DFT results

With RPBE ΔSCF on r2SCAN+rVV10 geometries, we obtain for a C atom (in CO; bonded to O, and to 3 Co of the surface) of the adsorbed product of the step Ru(dmbd)(CO)3 → Ru(dmbd)(CO)2* + CO* (dmbd = 2,3-dimethylbutadiene) on bare Co(0001) (coverage 1.19 per nm²) (remark: its lab check passed, but had no case like this; the product may have lower forms) a core-level C 1s binding energy (from the Fermi level, calibrated to one measured line) of 285.09 eV. With PBEsol ΔSCF on r2SCAN+rVV10 geometries, we obtain for a C atom (in C6H18HfN3; bonded to 3 H and N; one of 6 alike) of the adsorbed product of the step Hf(NMe2)4 → Hf(NMe2)3* + NMe2* on bare, unpassivated (10-10) GaN (adsorbate coverage of 1.01 per nm²) (remark: its lab check passed, but had no case like this; the product may have lower forms) a core-level C 1s binding energy (from the vacuum level of the adsorbate-free surface, calibrated to one measured line) of 291.32 eV. Calculations on a C atom (in C7H13HfN2; bonded to 3 H and N; one of 2 alike) of the adsorbed product of the step N-Hf(C5H5)(NMe2)2* + NH3 → N-Hf(C5H5)(NH2)(NMe2)* + HNMe2 (earlier: HfCp(NMe2)3 binds at N-H and loses NMe2 as HNMe2) on (0001)-oriented β-Si3N4 with surface concentrations of 6.0 × 10¹⁴ NH2/cm² and 6.0 × 10¹⁴ NH/cm² (adsorbate coverage of 0.67 per nm²) with PBEsol ΔSCF on r2SCAN+rVV10 geometries (remark: its lab check passed, but had no case like this; the product may have lower forms) yield a core-level C 1s binding energy (from the vacuum level of the adsorbate-free surface, calibrated to one measured line) of 289.67 eV. With PBEsol ΔSCF on r2SCAN+rVV10 geometries, we obtain for a C atom (bonded to O and 2 C) of intact adsorbed hexafluoroacetylacetone (enol) on pristine (-111) facet of m-ZrO2 (adsorbate coverage of 0.75 per nm²) (remark: its lab check passed, but had no case like this; at best metastable, as a reacted form is lower) a core-level C 1s binding energy (from the vacuum level of the adsorbate-free surface, calibrated to one measured line) of 291.86 eV. With RPBE ΔSCF on r2SCAN+rVV10 geometries, we obtain for a C atom (bonded to 2 H and 2 C; C-C 1.51 to 1.52 Å) of intact adsorbed BuSH on bare Ir(111) (coverage 0.98 per nm²) (remark: its lab check passed, but had no case like this) a core-level C 1s binding energy (from the Fermi level, calibrated to one measured line) of 284.34 eV. With HSE06 ΔSCF on r2SCAN+rVV10 geometries, we obtain for a C atom (bonded to 3 H and N; one of 2 alike) of gaseous (3-dimethylaminopropyl)dimethylindium (InMe2(dmp)) (molecule in vacuo) (remark: its lab check passed, but lacked some of these elements) a core-level C 1s binding energy (from the vacuum level, calibrated to one measured line) of 291.66 eV and a core-level C 1s binding-energy shift (relative to C bonded to 4 H in gaseous CH4) of 0.81 eV. With PBEsol ΔSCF on r2SCAN+rVV10 geometries, we obtain for a C atom (in C2H6AlO; bonded to 3 H and C) of the adsorbed product of the step O-AlEt2* + H2O → O-AlEt(OH)* + C2H6 (earlier: AlEt3 monomer binds at O-H and loses Et as C2H6) on α-cristobalite SiO2(101) with 4.9 single silanols per nm² (coverage 0.61 per nm²) (remark: its lab check passed, but had no case like this; the product may have lower forms) a core-level C 1s binding energy (from the vacuum level of the adsorbate-free surface, calibrated to one measured line) of 289.81 eV. Calculations on a C atom (bonded to O and Ru, and to 3 Mo of the surface) of intact adsorbed RuCpEt(CO)2 on clean Mo(110) surface (adsorbate coverage of 0.89 per nm²) with PBEsol ΔSCF on r2SCAN+rVV10 geometries (remark: its lab check passed, but had no case like this) yield a core-level C 1s binding energy (from the Fermi level, calibrated to one measured line) of 284.93 eV.